| crystal | symmetry | functional | remark | formation energy per atom [eV per atom] |
|---|---|---|---|---|
| CoPtAuAgSn4 | Cm | DFT-HSE06 | doubtful: it includes the strain energy of another functional's geometry | -0.1 |
| MnNiSn | F-43m | MS-PBEl | - | -0.2 |